First-principles data

When CrB-type BNb ((101) top surface, current along [10-1], single crystal with fully diffuse surfaces) is calculated with r2SCAN + a Boltzmann size-effect model (remark: not checked against measurements; its bulk resistivity comes from a calculation that missed its lab check), the ρ_film (5 nm, 295 K) is 22.7 μΩ-cm, the ρ_film (10 nm, 295 K) is 16.8 μΩ-cm and the ρ_film (20 nm, 295 K) is 13.6 μΩ-cm.
When the reaction CHNH* → HCN* + H* on Ni/Si-terminated NiSi(010) (axes b < a < c) is calculated with r2SCAN+rVV10//rev-vdW-DF2 (remark: not checked against measurements), the ΔE_rxn (species adsorbed separately) is 0.20 eV.
When oxygen vacancy (V_O) close to the interface between amorphous Al2O3 and amorphous InGa3Zn2O8 (1.2 Å into the amorphous Al2O3 from interface 1) is calculated with HISS (remark: one site in one model; one charge is only metastable; a nearby site is lower; a lower state of another sort isn't counted; includes a wider rearrangement of the stack; a lower structure may be missing; the same calculation in HSE06 missed its lab check), the trap energy E_T − E_V for the +2/+1 transition, with respect to the a-InGa3Zn2O8 valence band is 4.20 eV.
When the Sn + Ir system (two neutral atoms in free space) (lowest electronic state found, relative to the separate atoms) is calculated with scalar-relativistic Hartree-Fock (remark: not checked against measurements), the interaction potential at an internuclear distance of 0.4 Å is 8409.9 eV, the interaction potential at an internuclear distance of 0.45 Å is 5840.7 eV, the interaction potential at an internuclear distance of 0.5 Å is 4191.6 eV, the interaction potential at an internuclear distance of 0.6 Å is 2316.7 eV, the interaction potential at an internuclear distance of 0.7 Å is 1332.9 eV and the interaction potential at an internuclear distance of 0.8 Å is 787.3 eV.
When Co(CO)4(ads) on (Co,Si)-terminated CoSi(100) with preadsorbed Co (20.5 nm⁻²) (1.17 nm² cell) is calculated with r2SCAN+rVV10//rev-vdW-DF2 (remark: the same calculation in rev-vdW-DF2 missed its lab check on clean surfaces; the energy of spin polarization is rev-vdW-DF2's; an adsorbed state may be short-lived; it may split as it lands; the slab's lower magnetic state isn't used), the chemisorption or physisorption energy (negative if bound) is -5.40 eV.
When tetragonal ZrO2:Gd,Nb (P42/nmc, 12.5% Gd and 12.5% Nb relative to all cations) (stress-free, one quasi-random Zr24Gd4Nb4O64 cell) is calculated with DFT-HSE06 (remark: not checked against measurements), the average high-frequency dielectric constant ε_∞ is 4.72.
When a Ga atom (bonded to 6 O at 1.90 to 2.13 Å) in amorphous InGaO_x (In/Ga = 2/1) (defect-free, quenched sample 2) is calculated with LAK on r2SCAN geometries (remark: such values missed their lab check; a learned potential made the glass), the ⁷¹Ga quadrupole coupling constant (C_Q) is 8.8 MHz.
When initially clean m-HfO2(001) with 5.7 HBr/nm² adsorbed (rearranged structure) (1.05 nm² cell) is calculated with r2SCAN+rVV10 (remark: a rebuilt layer, which a real surface needn't reach), the vacuum-level shift ΔE_vac from the unmodified surface, with the slab-interior potential as reference is 0.06 eV.
When the Ag + Ba system (two neutral atoms in free space) (lowest electronic state found, relative to the separate atoms) is calculated with scalar-relativistic Hartree-Fock (remark: not checked against measurements), the interaction potential at an internuclear distance of 2.4 Å is 1.595 eV and the interaction potential at an internuclear distance of 2.6 Å is 0.622 eV.
When cleavage along the (110) plane of BaF2 in #225 (fluorite-type structure, cut between atomic planes 2.19 Å apart, with Ba and F outermost on both sides) is calculated with r2SCAN+rVV10 on r2SCAN geometries (remark: not checked against measurements), the ideal work of separation to form two surfaces relaxed with (1×1) periodicity is 1.182 J/m^2, the ideal work of separation W_sep to create two unrelaxed surfaces is 1.345 J/m^2 and the maximum traction under rigid separation (estimated at the r2SCAN peak-traction opening) is 8.36 GPa.
We ran DD-RSH-CAM on the Si_N defect in GaN and found that its closest silicon–gallium distance, charge state 0 is 2.22 Å, its off-centre displacement of the Si atom at charge 0 is 0.09 Å, its closest silicon–gallium distance, charge state -1 is 2.18 Å and its off-centre displacement of the Si atom at charge -1 is 0.05 Å.
We ran ωB97M-V/SMD//B3LYP-D4 with 12 explicit outer waters plus a DLPNO-CCSD(T) correction found without them on [Ga(H2O)6]³⁺ + C3H6NO2⁻ ⇌ [Ga(C3H7NO2)(OH)(H2O)4]²⁺ + H2O in water (ligand, in any protonation state: β-alaninate) (remark: the same calculation in ωB97M-V/SMD missed its lab check; the method's mean absolute error on like measurements is 2.3 log units) and found that its log K for binding at 25 °C is 9.2.